First-principles data

* TiCo6Si2Ge4 (P-6m2): optB88-vdW density of states within about 0.4 eV of the Fermi level 0.764 states/eV per atom
* ordered W0.5Mo1.5N (Imm2): rSCAN density of states within about 0.4 eV of the Fermi level 0.555 states/eV per atom
* TiRu3O8 (P2/m), -3% biaxial strain in the (001) plane: DFT (PBEsol) density of states within about 0.4 eV of the Fermi level 0.660 states/eV per atom, energy relative to the unstrained cell 16.23 meV/atom, mean in-plane stress, positive in tension -7.595 GPa
* InB2P3 (Cmcm): PW91 density of states within about 0.4 eV of the Fermi level 0.159 states/eV per atom
* ordered HfS0.5Se0.5Te (P3m1), ordered, space group P3m1, 30% unlike pairs: r²SCAN+rVV10 density of states within about 0.4 eV of the Fermi level 0.189 states/eV per atom
* ordered Ta0.5Nb0.5C (P-6), constrained to the TaNbN2 lattice: RPBE density of states within about 0.4 eV of the Fermi level 0.538 states/eV per atom
* TaW3S8 (Pmm2): GFN1-xTB (tight binding) density of states within about 0.4 eV of the Fermi level 0.285 states/eV per atom, shear modulus (Hill average) 32.90 GPa, Young's modulus (Hill average) 84.10 GPa, Poisson's ratio (Hill average) 0.278
* Sn2SiGeSe8 (Imm2): DFT (PBEsol) density of states within about 0.4 eV of the Fermi level 0.450 states/eV per atom